DFT results

1. YRuSn3 (I4mm), (100) surface, 7.0 Å film: DFT (PBEsol) calculated band gap 0.00 eV
2. PbSnSe2 (R3m), 2D sheet, 1L: HSE06 hybrid DFT calculated band gap 1.22 eV
3. ZrNi2Si2 (P4/nmm), (100) surface, 7.6 Å film: OFR2 calculated band gap 0.00 eV
4. Sc5SbSe4 (Immm), (010) surface, 9.7 Å film: HSE06 hybrid DFT calculated band gap 0.00 eV
5. AgRa2ReS6 (Fm-3m): OFR2 calculated band gap 0.00 eV
6. MgSc2B6 (P6/mmm), (10-10) surface, 14.0 Å slab: HSE06 hybrid DFT calculated band gap 0.00 eV
7. PdNiSn4 (P4/mmm), (101) surface, 14.6 Å film: HSE06 hybrid DFT calculated band gap 0.00 eV
8. NaYSSe (R3m), (11-20) surface, 4.0 Å slab: HSE06 hybrid DFT calculated band gap 3.81 eV
9. CoIn2 (I4/mcm), (101) surface, 8.4 Å film: TASK calculated band gap 0.00 eV
10. RbPt2Se2S (C2/m): DFT-LDA calculated band gap 1.01 eV
11. Ca3Hf2TiIr3Ga3 (Imm2): HSE06 hybrid DFT calculated band gap 1.35 eV
12. Rh3Pd (P4/mmm), (1 1 0) surface, 5.7 Å slab: HSE06 hybrid DFT calculated band gap 0.00 eV
13. dizirconium carbide (Zr2C) (P-3m1): HSE06 hybrid DFT calculated band gap 0.00 eV
14. CaRhP (I4_1md), (1 0 0) surface, 8.2 Å slab: HSE06 hybrid DFT calculated band gap 0.00 eV
15. FePt2, (10-10)-oriented film, about 13 Å thick, with chromium in place of the outermost iron: HISS calculated band gap 0.00 eV
16. ordered In0.6Al0.4As0.2Sb0.8 (C2): HISS calculated band gap 1.33 eV
17. ZrSnO4 (I-4m2), (1 0 0) surface, 4.0 Å slab: r2SCAN meta-GGA calculated band gap 3.43 eV
18. Ru2AuAl3 (P4/mmm), (1 1 0) surface, 4.3 Å slab: HSE06 hybrid DFT calculated band gap 0.00 eV
19. Hf2Sn (I4/mmm): r2SCAN meta-GGA calculated band gap 0.00 eV
20. TaMoSe4 (Pm): HSE12s calculated band gap 0.00 eV
21. Cs2HgBr (Cmcm): HSE12s calculated band gap 0.00 eV
22. KCrSeTe (R3m): r2SCAN+rVV10 calculated band gap 0.79 eV
23. MgCuP (P63mc), (10-10) surface, 10.2 Å film: sX-LDA calculated band gap 0.16 eV
24. Pt2Pd8Bi (C2/m), (1 0 0) surface, 20.7 Å slab: DFT (PBEsol) calculated band gap 0.00 eV
25. Ca2ScOsO6 (P2_1/c), (0 1 0) surface, 8.4 Å slab: HISS (remark: not the ground state) calculated band gap 2.84 eV
26. Sc3FeC4 (Immm), (100) surface, 5.0 Å film: r2SCAN+rVV10 calculated band gap 0.00 eV; vs measured: bulk Sc3FeC4 (Immm): band gap = 0 eV (a metal, no gap)
27. CaMgAgInSe4 (I-4): TPSSh calculated band gap 2.05 eV
28. AgInP2Se6 (P-31c): GW (G₀W₀@r2SCAN) calculated band gap 1.61 eV
29. Ti5Ge (Cmmm), (1 0 0) surface, 7.8 Å slab: r2SCAN meta-GGA calculated band gap 0.00 eV
30. B2S2O9 (C2), 2D sheet, 2L: rVV10 calculated band gap 6.45 eV
31. Mg4PtPdGe2 (P-6m2), (11-20) surface, 8.8 Å slab: HSE06 hybrid DFT calculated band gap 0.00 eV
32. CrB-type LaGa, (1 0 0) surface, 4.5 Å slab: HSE06 hybrid DFT calculated band gap 0.00 eV